Simulation summary

gas-phase ion-pair formation e⁻ + AsH2(NHMe) → AsH2⁻ + NHMe⁺ (rearranged) + e⁻
functional: r2SCAN-D4//ωB97X-D3(BJ)
remark: not checked against measurements
minimum energy thermochemically required for the reaction at 0 K: 7.31 eV

ionizing electron–molecule collision e + Mg(OAc) → OAc + Mg⁺ + 2e in the gas phase
functional: r2SCAN-D4//ωB97X-D3(BJ)
remark: not checked against measurements
minimum energy thermochemically required for the reaction at 0 K: 10.95 eV

gas-phase dissociative ionization e⁻ + BCl2(NHtBu) → BCl(NHtBu)⁺ + Cl + 2 e⁻
functional: r2SCAN-D4//ωB97X-D3(BJ)
remark: not checked against measurements
minimum energy thermochemically required for the reaction at 0 K: 11.31 eV

the gas-phase dissociative electron attachment e⁻ + Fe(CO)4(SMe2) → Fe(CO)3(SMe2)⁻ + CO
functional: B2GP-PLYP-D3(BJ)//ωB97X-D3(BJ)
remark: not checked against measurements; the double hybrid and the other functionals disagree; spin-contaminated
minimum energy thermochemically required for the reaction at 0 K: 2.26 eV

the gas-phase dissociative electron attachment e⁻ + TeH(OMe) → TeH + OCH3⁻
functional: ωB97M-V//ωB97X-D3(BJ)
remark: not checked against measurements
minimum energy thermochemically required for the reaction at 0 K: 0.46 eV

gas-phase dissociative electron attachment e⁻ + Zr(SiMe3)Cl3 → Zr(SiMe3)Cl2 + Cl⁻
functional: PBE0-D3(BJ)//ωB97X-D3(BJ)
remark: not checked against measurements
minimum energy thermochemically required for the reaction at 0 K: 1.72 eV

reaction Te(OH)₂(g) + e⁻ → Te(OH)⁺(g) + OH(g) + 2e⁻
functional: B2GP-PLYP-D3(BJ)//ωB97X-D3(BJ)
remark: not checked against measurements
minimum energy thermochemically required for the reaction at 0 K: 11.35 eV

the gas-phase dissociative ionization e⁻ + CoCp(CNMe) → Co(CNMe) + Cp⁺ + 2 e⁻, CNMe: methyl isocyanide
functional: PBE0-D3(BJ)//ωB97X-D3(BJ)
remark: not checked against measurements
minimum energy thermochemically required for the reaction at 0 K: 12.05 eV

gas-phase dissociative electron attachment e⁻ + B(NMe2)2 → B(NMe2) + NMe2⁻
functional: r2SCAN-D4//ωB97X-D3(BJ)
remark: not checked against measurements
minimum energy thermochemically required for the reaction at 0 K: 3.02 eV

H atom elimination from ZnH(SH) upon gas-phase electron capture to leave the Zn(SH)⁻ anion
functional: r2SCAN-D4//ωB97X-D3(BJ)
remark: not checked against measurements
minimum energy thermochemically required for the reaction at 0 K: 1.62 eV

the gas-phase dissociative ionization e⁻ + SiS2 → SiS⁺ + S + 2 e⁻
functional: r2SCAN-D4//ωB97X-D3(BJ)
remark: not checked against measurements
minimum energy thermochemically required for the reaction at 0 K: 14.08 eV

gas-phase dissociative electron attachment e⁻ + B(vinyl)Cl2 → B(vinyl)Cl + Cl⁻
functional: CCSD(T)//ωB97X-D3(BJ)
remark: not checked against measurements
minimum energy thermochemically required for the reaction at 0 K: 1.66 eV

gas-phase ion-pair formation e⁻ + InBr3(OMe2) → InBr3⁻ + Me2O⁺ + e⁻
functional: B2GP-PLYP-D3(BJ)//ωB97X-D3(BJ)
remark: not checked against measurements
minimum energy thermochemically required for the reaction at 0 K: 8.41 eV

the gas-phase dissociative ionization e⁻ + SnHF → SnH + F⁺ + 2 e⁻
functional: ωB97M-V//ωB97X-D3(BJ)
remark: not checked against measurements
minimum energy thermochemically required for the reaction at 0 K: 22.35 eV

the gas-phase ion-pair formation e⁻ + InOF → InF⁺ + O⁻ + e⁻
functional: B2GP-PLYP-D3(BJ)//ωB97X-D3(BJ)
remark: not checked against measurements
minimum energy thermochemically required for the reaction at 0 K: 10.67 eV

gas-phase ion-pair formation e⁻ + SiF3(OtBu) → SiF3⁻ + OtBu⁺ (rearranged) + e⁻
functional: B2GP-PLYP-D3(BJ)//ωB97X-D3(BJ)
remark: not checked against measurements
minimum energy thermochemically required for the reaction at 0 K: 9.02 eV